DFT results

r²SCAN+U predicts that copper nickel oxide (CuNiO2) in C2/m has a ρ_calc of 6.67 g/cm^3 and a decomposition energy ΔEd (compound minus competing phases) of 15 meV/atom.
r²SCAN+rVV10 gives TiGeSb6Te12 in P3m1 a ρ_calc of 6.08 g/cm^3 and an atomization energy per atom of 3.00 eV per atom.
r²SCAN+rVV10 gives BaGa4Se7 in Pmn21 a ρ_calc of 5.17 g/cm^3, a decomposition energy ΔEd (compound minus competing phases) of 3 meV/atom and an atomization energy per atom of 3.80 eV per atom.
r²SCAN predicts that CdTeO4 in Pbcn has a ρ_calc of 6.38 g/cm^3, a decomposition energy ΔEd (compound minus competing phases) of -43 meV/atom and an atomization energy per atom of 3.64 eV per atom.
r²SCAN gives the Ti-Mo-Au compound TiMo2Au in P4/mmm a ρ_calc of 11.27 g/cm^3, a decomposition energy ΔEd (compound minus competing phases) of 29 meV/atom, an atomization energy per atom of 5.08 eV per atom and a DOS(EF) of 0.42 per eV per atom.
r²SCAN gives GaLiSiO4 in Imma a ρ_calc of 4.39 g/cm^3, a decomposition energy ΔEd (compound minus competing phases) of 116 meV/atom and an atomization energy per atom of 5.40 eV per atom.
r²SCAN predicts that rubidium niobium oxide (RbNbO3) in R3m has a ρ_calc of 5.48 g/cm^3, a decomposition energy ΔEd (compound minus competing phases) of 28 meV/atom and an atomization energy per atom of 5.84 eV per atom.
r²SCAN predicts that SrIr2BeB in I4mm has a ρ_calc of 9.49 g/cm^3, a decomposition energy ΔEd (compound minus competing phases) of 10 meV/atom, an atomization energy per atom of 5.82 eV per atom and a DOS(EF) of 0.21 per eV per atom.